First-principles data

We ran r2SCAN on intermetallic VFe2Pt (P4/mmm) and found that its total magnetic moment per atom is 0.71 Bohr magnetons per atom.
We ran r2SCAN+U on the barium nickel fluoride Ba2NiF6 (Cmce) and found that its total magnetic moment per atom is 0.22 Bohr magnetons per atom.
We ran r2SCAN on KNpTaO6 (Imma) and found that its total magnetic moment per atom is 0.00 Bohr magnetons per atom.
We ran r2SCAN on CoTeSe2 (C2/m) and found that its total magnetic moment per atom is 0.00 Bohr magnetons per atom.
We ran r2SCAN+U+rVV10 on FeH2C8O8F12 (P-1) and found that its total magnetic moment per atom is 0.13 Bohr magnetons per atom.
We ran r2SCAN on Hf2PtAl3 (R-3m) and found that its total magnetic moment per atom is 0.00 Bohr magnetons per atom.
When the barium iron uranium selenide Ba3FeUSe6 (R-3c) is calculated with r2SCAN+rVV10, the total magnetic moment per atom is 0.00 Bohr magnetons per atom.
We ran r2SCAN on the niobium manganese silicide NbMnSi (P4/nmm) and found that its total magnetic moment per atom is 0.73 Bohr magnetons per atom.